Crystal	System	Theory	Remark	Result
the reaction TiBr4* → TiBr3* + Br* on Si-terminated C54-TiSi2(111) precovered with 17.6 Ti per nm²	1.36 nm² cell	harmonic transition-state theory on rev-vdW-DF2	this method missed its lab check on clean surfaces' barriers; may be too fast, as any rise to the separated fragments isn't counted	log10 of the reaction probability per collision from the gas (300 °C) 0.0
N$_2$H$_4$* → 2 NH$_2$* on Cp-precovered Mo(110) (1.7 Cp/nm²)	cell cross-section 1.75 nm^2	harmonic transition-state theory on optB88-vdW//rev-vdW-DF2	the same calculation in rev-vdW-DF2 missed its lab check on clean surfaces' barriers; any barrier to entering the layer is left out	log10 of the reaction probability per collision from the gas (300 °C, if the layer doesn't block it) 0.0
SiH$_3$N(CH$_3$)$_2$* dissociation into SiH$_2$N(CH$_3$)$_2$* and H* on the Si-terminated (112) surface of tetragonal MoSi$_2$ with 12.1 preadsorbed O atoms per nm²	cell cross-section 1.24 nm^2	harmonic transition-state theory on r2SCAN+rVV10//rev-vdW-DF2	the same calculation in rev-vdW-DF2 missed its lab check on clean surfaces' barriers; the layer has a lower arrangement that the search missed; the surface itself rearranges; may include a further rebuilding of the surface; any barrier to entering the layer is left out; may be too fast, as any rise to the separated fragments isn't counted	log10 of the reaction probability per collision from the gas (300 °C, if the layer doesn't block it) -5.3
reaction chd* → cyclo[CH2CHCHCHCHCH]* + H* on Ru(0001) precovered with 9.8 O per nm²	1.02 nm² cell, chd: 1,3-cyclohexadiene	harmonic transition-state theory on r2SCAN+rVV10//rev-vdW-DF2	the same calculation in rev-vdW-DF2 missed its lab check on clean surfaces' barriers; any barrier to entering the layer is left out	log10 of the reaction probability per collision from the gas (300 °C, if the layer doesn't block it) 0.0
reaction O2* → 2 O* on Ir(111) precovered with 1.2 (MeCp) per nm²	cell cross-section 1.61 nm^2	harmonic transition-state theory on r2SCAN+rVV10//rev-vdW-DF2	the same calculation in rev-vdW-DF2 missed its lab check on clean surfaces' barriers; any barrier to entering the layer is left out	log10 of the reaction probability per collision from the gas (300 °C, if the layer doesn't block it) 0.0
the reaction Si3H8* → SiH3SiHSiH3* + H* on Ru/Si-terminated CsCl-type RuSi(110)	-	harmonic transition-state theory on rev-vdW-DF2	this method missed its lab check on barriers; the surface itself rearranges; it probably has a faster way to split	log10 of the reaction probability per collision from the gas (300 °C) 0.0
reaction Al(C2H5)3* → Al(C2H5)2* + C2H5* on Al/Ni-terminated NiAl(110) precovered with 5.3 C2H5 per nm²	cell cross-section 0.94 nm^2	harmonic transition-state theory on r2SCAN+rVV10//rev-vdW-DF2	the same calculation in rev-vdW-DF2 missed its lab check on clean surfaces' barriers; counts from the reactant's rearranged layer; the top may be too high, as its layer is in a higher form than the reactant's; may be too fast, as any rise to the separated fragments isn't counted	log10 of the reaction probability per collision from the gas (300 °C, if the layer doesn't block it) -16.8
reaction AlH(CH3)2* → Al(CH3)2* + H* on Al-terminated θ-CuAl2(001) precovered with 6.8 CH3 per nm²	cell cross-section 1.46 nm^2	harmonic transition-state theory on RPBE//rev-vdW-DF2	the barrier may be too high, as the path starts above the reactants' lowest state; the surface itself rearranges; the layer rearranges into a higher form than its reference, and a lower one may exist	log10 of the reaction probability per collision from the gas (300 °C, if the layer doesn't block it) -17.5
reaction AlH2(Me-amd)* → AlH(Me-amd)* + H* on Al/Ir-terminated IrAl(110)	Me-amd: N,N'-dimethylacetamidinate	harmonic transition-state theory on optB88-vdW//rev-vdW-DF2	the same calculation in rev-vdW-DF2 missed its lab check on barriers	log10 of the reaction probability per collision from the gas (300 °C) 0.0
the reaction Rh(CH2CHCH2)3* → Rh(CH2CHCH2)2(CH2CHCH)* + H* on Rh(111) precovered with 5.1 O per nm²	1.57 nm² cell	harmonic transition-state theory on r2SCAN+rVV10//rev-vdW-DF2	the same calculation in rev-vdW-DF2 missed its lab check on clean surfaces' barriers; any barrier to entering the layer is left out; the slab's lower magnetic state isn't used; may be too fast, as any rise to the separated fragments isn't counted	log10 of the reaction probability per collision from the gas (300 °C, if the layer doesn't block it) 0.0
decomposition of Al(CH$_3$)$_3$* to Al(CH$_3$)$_2$* + CH$_3$* on the (111) face of Al$_3$Sc terminated by both aluminum and scandium and carrying 16.4 Al adatoms per square nanometer	cell cross-section 1.16 nm^2	harmonic transition-state theory on r2SCAN+rVV10//rev-vdW-DF2	the same calculation in rev-vdW-DF2 missed its lab check on clean surfaces' barriers; the surface itself rearranges; only an estimate, as no saddle converged	log10 of the reaction probability per collision from the gas (300 °C) 0.0
reaction AlCpI2* → AlI2* + (Cp)* on Al/Co-terminated CoAl(110)	-	harmonic transition-state theory on RPBE//rev-vdW-DF2	the barrier may be far too high, as the path may not begin at the reactant's lowest pose; only an estimate, as no saddle converged	log10 of the reaction probability per collision from the gas (300 °C) 0.0